DFT results

alpha-quartz SiO2 (space group P3221), B on Si's site next to a vacancy of O, charge +1, C1 symmetry by r2SCAN -> interatomic distance d_B–O from the defect B, averaged over 3 adjacent O atoms 1.367 Å, total magnetic moment (spin contribution) 0 μB